| crystal | space group | case | method | result |
|---|---|---|---|---|
| tetragonal Cs2GeCl5Br | #107 | uniaxial strain ε = +1.6% along [110] | PET-OMat-S (machine-learned potential) | minimum optical phonon frequency ω_min at the Γ point (imaginary modes negative) 34.79 1/cm |
| rhombohedral Hg2Mg2Se3Te | #160 | - | PET-OMAD-S (machine-learned potential) | Hill shear modulus 12.52 GPa; polycrystalline Young's modulus (Hill) 34.30 GPa; C11 65.98 GPa; C12 36.83 GPa; C13 29.99 GPa; C33 69.09 GPa |